At the r²SCAN level, CaTm₂S₄ in Pnma shows an isochoric specific heat at 298 K of 0.319 J/(g K).
According to r²SCAN+rVV10, Ag₃VSeS₃ in R3m has an isochoric specific heat at 298 K of 0.332 J/(g K).
According to r²SCAN, Ca₅N₂S₂ in C2/m has an isochoric specific heat at 298 K of 0.679 J/(g K).
According to r²SCAN+U, KBaMnO₄ in Pnma has an isochoric specific heat at 298 K of 0.478 J/(g K).